a-InGaZnO4 cooled at a rate of 270 × 10¹² K/s, Ga atom (neighbours O at 1.82, 1.86, 1.89 and 1.93 Å; nearest metal Zn at 3.27 Å; 2.43 Å from the defect) at interstitial H (charge +1; as a hydroxyl; nearest metals Ga at 2.4 Å, In at 2.6 Å, In at 2.8 Å, Zn at 2.9 Å and Ga at 3.1 Å)
functional: LAK on r²SCAN geometries
remark: such values missed their lab check; a learned potential made the glass
quadrupole coupling C_Q of ⁷¹Ga: 16.7 MHz
field-gradient asymmetry η: 0.17